Computed values

* S2 Tb1 Tl1 (space group R-3m, no. 166): r2SCAN+rVV10 bulk elastic modulus 53 GPa
* Cs1 In8 Ir3 Ni6 Sb2 (space group R-3m, no. 166): r2SCAN+rVV10 formation enthalpy -0.18 eV per atom
* Al3 Sb1 Te2 (space group P3m1, no. 156): r2SCAN+rVV10 ρ 4.13 g/cm³, energy relative to the most stable decomposition products 35 meV/atom, cohesive energy 3.51 eV per atom
* Al23 Gd1 Ge1 O48 Si5 (space group P1, no. 1): DFT (r2SCAN) ρ 3.88 g/cm³, energy relative to the most stable decomposition products 73 meV/atom, cohesive energy 6.36 eV per atom
* Au1 Pd1 Pt4 (space group C2/m, no. 12): DFT (r2SCAN) (remark: the magnetic order is undecided) maximum atomic magnetic moment μ_max 0.24 Bohr magnetons, magnetization 0.12 T, unsigned degree of spin polarisation at E_F 15 %, E(lowest non-FM order) − E(FM) 0.0 meV per magnetic atom
* Hf4Zr2TiN8 (space group I4/mmm): DFT (r2SCAN) shear modulus μ 178 GPa, Young modulus 434 GPa
* Cu1 In41 Na1 Ni18 (space group P1, no. 1): DFT (r2SCAN) ρ 8.28 g/cm³, energy relative to the most stable decomposition products 40 meV/atom, cohesive energy 3.22 eV per atom, density of states at the Fermi level 0.24 per eV per atom
* Hf1 Mo1 Re3 Th1 (space group P6_3mc, no. 186), no spin: DFT (r2SCAN) formation enthalpy -0.08 eV per atom